monoclinic Cu5 O12 P2 (Pc, No. 7) was studied in r2SCAN, where its minimum P–O interatomic distance equals 1.51 Å and its minimum Cu–O interatomic distance equals 1.80 Å.

tetragonal Al3 Pd2 Pt1 (P4/mmm, No. 123) was studied in r2SCAN, where its minimum Pd–Al interatomic distance equals 2.64 Å and its minimum Pt–Al interatomic distance equals 2.65 Å.

Within r2SCAN, monoclinic Br2 H2 O2 Pb1 Sr1 (Cm, No. 8) is found to have a calculated band-gap energy of 3.69 eV.

MgTaFe4 (F-43m) was studied in r2SCAN, where its unsigned on-site spin magnetic moment (Ta, w/ SOC) equals 0.90 Bohr magnetons, its unsigned on-site spin magnetic moment (Fe, w/ SOC) equals 2.28 Bohr magnetons and its total spin moment M_spin with spin–orbit coupling (SOC) equals 7.17 μB per formula unit.

orthorhombic Lu3 Tl5 (Cmcm, No. 63) was studied in r2SCAN, where its 5d-projected local density of states at the Fermi level per eV per lutetium atom equals 0.66, its 4f-projected local density of states at the Fermi level per eV per lutetium atom equals 0.001, its 6s-projected local density of states at the Fermi level per eV per thallium atom equals 0.045 and its 6p-projected local density of states at the Fermi level per eV per thallium atom equals 0.27.

trigonal Cl9 Cs3 Mg1 Sn2 (P3̄m1, No. 164) was studied in r²SCAN+rVV10 shifted to the HSE06 gap, where its long-wavelength refractive index equals 1.94, its high-frequency dielectric constant equals 3.75, its real part of the complex refractive index at 589 nm equals 2.04, its optical anisotropy Δn in the long-wavelength limit equals 0.003, its optical anisotropy Δn (589 nm) equals 0.008 and its Abbe coefficient equals 11.

Within r2SCAN, Sc12Co5In (Immm) is found to have an electronic density of states at the Fermi level N(E_F) of 0.50 per eV per atom.

Within r2SCAN, Ca2RhPd3As4 (P-4m2) is found to have an interband imaginary permittivity ε″ at 0.5 eV of 73, an interband imaginary permittivity ε″ at 0.75 eV of 49, an interband imaginary permittivity ε″ at 1 eV of 34, an interband imaginary permittivity ε″ at 1.25 eV of 24, an interband imaginary permittivity ε″ at 1.5 eV of 20 and an interband imaginary permittivity ε″ at 2 eV of 10.